Computed values

1. Sc3In2N5 [C2/m], (100) surface, 18.6 Å film: GGA-PBEsol ionization energy 3.83 eV
2. In2TeSe [P63mc], sheet, 2 layers: LDA+SOC calculated smallest direct gap 0.423 eV